Simulation summary

[r²SCAN] MgZr2Pd9 (P4/mmm): mean interband ε2 from 800 to 2500 nm = 14
[r²SCAN] Sn2PdSrSi (I4mm, no. 107): electrons per atom (filled shells, Si 3p) = 3.0, band centre from the Fermi level (filled shells, Si 3p) = -3.09 eV
[r²SCAN+rVV10 shifted to the HSE06 gap] CAs2O5 (P1): onset of direct absorption at 1 per μm = 5.44 eV, calculated onset above band gap = 0.07 eV, onset of direct absorption at 10 per μm = 6.06 eV, direct absorption at 589 nm = 0.00 per μm, efficiency of an ideal solar cell 0.5 μm thick by direct absorption = 0.0 %
[r²SCAN+rVV10] Sn6As2Te3Se (C2/m): electrons per atom (filled shells, Sn 5s) = 1.8, band centre from the Fermi level (filled shells, Sn 5s) = -6.32 eV, electrons per atom (filled shells, Sn 5p) = 2.0, electrons per atom (filled shells, As 4s) = 1.7, band centre from the Fermi level (filled shells, As 4s) = -10.73 eV, electrons per atom (filled shells, As 4p) = 3.6
[r²SCAN+U] Mn11FeP12O48 (Pm, no. 6): shear modulus = 35.0 GPa, Young's modulus = 85.1 GPa, Poisson ratio = 0.21, density = 3.61 g/cm³, hydrostatic bulk modulus = 49.4 GPa, universal anisotropy index = 4.1
[r²SCAN] RhCd2Li3O6 (C2/m, no. 12): mean Bader basin volume (Li) = 3.2 Å³, mean Bader basin volume (Cd) = 14.2 Å³, mean Bader basin volume (Rh) = 10.1 Å³, mean Bader basin volume (O) = 13.6 Å³
[r²SCAN] Al2Y3Si4 (C2/m, no. 12): colour CIELAB (L*) = 82, colour CIELAB (a*) = -1, colour CIELAB (b*) = 7, colour CIELAB (C*) = 7
[r²SCAN] Pt6Pd2Ni3 (P-1, no. 2): magnetisation = 0.43 T, spin polarisation at Fermi level = -55 %
[r²SCAN] SnY2Ge2 (P4/mbm, no. 127): width of hyperbolic range = 0.00 eV, mean interband ε2 from 800 to 2500 nm = 38
[r²SCAN+rVV10] AuF3 (P6122): distance to the next valence band = 0.00 eV
[r²SCAN] BiPt9Hf2 (P4/mmm, no. 123): absorption of a small sphere in water (400 to 700 nm) = 7.7 μm²/μm³, absorption of a small sphere in water (700 to 1350 nm) = 2.5 μm²/μm³
[r²SCAN] ZnRh4Fe3 (Pmmm, no. 47): elastic constant (C44) = 73.7 GPa, elastic constant (C55) = 124 GPa, elastic constant (C66) = 120 GPa